Calculated properties

[LDA] Ta2ZrMgO8 (P2, no. 3), neutral antisite Mg on the Ta sublattice (Mg_Ta) (site 2 of 2), 24-atom host supercell (remark: doubtful: the moment doesn't fit the electron count, so bands are partly filled on this k-mesh): total magnetic moment per cell = 1.855 μ_B, largest on-site spin moment = 0.522 μ_B
[HSE06] Cu2CaO3 (Pmmn, no. 59), Ni incorporated on the Ca sublattice (Ni_Ca), 1 out of 8 (remark: doubtful): total magnetic moment per cell = 10 μ_B